DFT results

compound  symmetry  case  functional  remark  ΔE_sub [eV]
Cs₃F₃O₃Te  R3  substitutional chlorine on the oxygen site (Cl(O)), site fraction 1/9  r2SCAN  -  0.8
MgHg6Te7  Cm  As substituting for Te (site 7 of 7), 1 in 21  vdW-DF-cx  doubtful: it includes the strain energy of another functional's geometry  0.9
braggite (PdPt₃S₄)  -  substitutional chlorine on the sulfur site (Cl(S)), site fraction 1/16  PBEsol  -  1.4
CdP₂ (cadmium diphosphide)  Pna2₁  substitutional lead on the phosphorus site (Pb(P)) (site 2 of 2), site fraction 1/16  r²SCAN+SOC  -  1.7
BaO₁₂W₄  Im3̄m  substitutional titanium on the tungsten site (Ti(W)), site fraction 1/8  OFR2  doubtful: it includes the strain energy of another functional's geometry  -1.9
LaRhSi  P2₁3  substitutional tin on the silicon site (Sn(Si)), site fraction 1/8  PBEsol  -  0.8
CuLa₂Pt₄Si₃  C222  substitutional zinc on the platinum site (Zn(Pt)) (site 1 of 3), site fraction 1/12  r²SCAN+rVV10  doubtful: it includes the strain energy of another functional's geometry  1.2
KNaS  Pnma  substitutional bromine on the sulfur site (Br(S)), site fraction 1/8  HSE06  doubtful: it includes the strain energy of another functional's geometry  1.2
Cd₂MgSe₃  Cm  substitutional phosphorus on the selenium site (P(Se)) (site 2 of 6), site fraction 1/12  HSE06  doubtful: it includes the strain energy of another functional's geometry  2.8
Ag₂BaSe₃SnTe  P1  substitutional zinc on the silver site (Zn(Ag)) (site 1 of 2), site fraction 1/8  SCAN+rVV10  doubtful: it includes the strain energy of another functional's geometry  0.3
Pt₂Te  P6₃/mmc  substitutional iodine on the tellurium site (I(Te)), site fraction 1/8  r2SCAN  -  1.3
HfZrB4  P6/mmm  Ti substituting for Zr, 1 in 4  LDA  -  0.2
SrCoO2Br  Cmcm  Cl substituting for Br, 1 in 6  LDA  doubtful: it includes the strain energy of another functional's geometry  -0.5
In₃La₃Pt₂Rh  P31m  substitutional lead on the indium site (Pb(In)), site fraction 1/9  r²SCAN+SOC  doubtful: it includes the strain energy of another functional's geometry  0.1
kesterite copper zinc germanium sulfide  -  substitutional lead on the zinc site (Pb(Zn)), site fraction 1/5  r2SCAN  -  2.0
infinite-layer SrCuO2  P4/mmm  Sn substituting for Cu, 1 in 8  r2SCAN  doubtful  -0.8